{"formula": "half-Heusler LiMgSb", "xc": "HSE", "calculated band gap [eV]": 1.67}